DFT results

Within r²SCAN, Zn15Co16TiS32 (zinc cobalt titanium sulfide) [#81] is found to have a density of 4.11 g cm⁻³, an energy above the lowest-energy combination of other phases of 38 meV per atom and an E_coh of 3.81 eV atom⁻¹. Within r²SCAN, YPt2GaSi (yttrium platinum gallium silicide) [#129] is found to have a density of 10.83 g cm⁻³, an energy above the lowest-energy combination of other phases of -32 meV per atom, an E_coh of 5.73 eV atom⁻¹ and a total density of states (TDOS) at E_F of 0.47 per eV per atom. Within r²SCAN, BaMgCu [P4/nmm] is found to have a density of 4.11 g cm⁻³, an energy above the lowest-energy combination of other phases of 79 meV per atom, an E_coh of 2.56 eV atom⁻¹ and a total density of states (TDOS) at E_F of 0.81 per eV per atom. Hg2SnS4 (mercury tin sulfide) [#82] was studied in r2SCAN+rVV10, where its density equals 6.14 g cm⁻³, its energy above the lowest-energy combination of other phases equals 52 meV per atom and its E_coh equals 2.77 eV atom⁻¹. Within r²SCAN, IrAsS [#31] is found to have a density of 9.79 g cm⁻³, an energy above the lowest-energy combination of other phases of 39 meV per atom and an E_coh of 4.98 eV atom⁻¹. As measured, IrAsS (pyrite type, Pa-3) has a density of 10.23 g/cm³ (298 K, X-ray density). Within r2SCAN+rVV10, Hf2O3S [#129] is found to have a density of 10.04 g cm⁻³, an energy above the lowest-energy combination of other phases of 51 meV per atom and an E_coh of 7.47 eV atom⁻¹. Sn2Ga2Zn3SiN8 [#7] was studied in r²SCAN, where its density equals 6.13 g cm⁻³, its energy above the lowest-energy combination of other phases equals 18 meV per atom and its E_coh equals 4.16 eV atom⁻¹. Within r²SCAN, Co2Si-type Sr2Ge is found to have a density of 4.07 g cm⁻³, an energy above the lowest-energy combination of other phases of -59 meV per atom and an E_coh of 3.14 eV atom⁻¹. Within r²SCAN, HgZr4N3 [R-3m] is found to have a density of 8.64 g cm⁻³, an energy above the lowest-energy combination of other phases of 14 meV per atom, an E_coh of 6.23 eV atom⁻¹ and a total density of states (TDOS) at E_F of 0.40 per eV per atom. Within r2SCAN+rVV10, OsTeSe [P213] is found to have a density of 11.08 g cm⁻³, an energy above the lowest-energy combination of other phases of 20 meV per atom and an E_coh of 4.80 eV atom⁻¹. Within GGA-PBEsol, Li2CoNiAl4 [P4/mmm] is found to have a density of 3.85 g cm⁻³, an energy above the lowest-energy combination of other phases of 74 meV per atom and a total density of states (TDOS) at E_F of 0.34 per eV per atom. PaB2C [Cmmm] was studied in r²SCAN, where its density equals 9.63 g cm⁻³, its energy above the lowest-energy combination of other phases equals 58 meV per atom, its E_coh equals 7.16 eV atom⁻¹ and its total density of states (TDOS) at E_F equals 0.46 per eV per atom.